Computed values

AuAgMg₂O₄ [Cmmm] | AM05 | DOS within ~0.2 eV of EF: 0.381 states/eV per atom
Zn₂Cd₃Se₃Te₂ [R3m], P = 4 GPa | HSE06 | DOS within ~0.2 eV of EF: 0.125 states/eV per atom
B1 NbC, +1.6% equibiaxial strain in (110) | HSE06 | DOS within ~0.2 eV of EF: 0.300 states/eV per atom | average Fermi velocity: 9.890 10⁵ m/s
Co₇Ta₂ [C2/m] | rMS-RPBEl | DOS within ~0.2 eV of EF: 0.918 states/eV per atom | spin polarisation of the electronic states near the Fermi level: -41.65 % | highest spin moment of any atom: 1.408 Bohr magnetons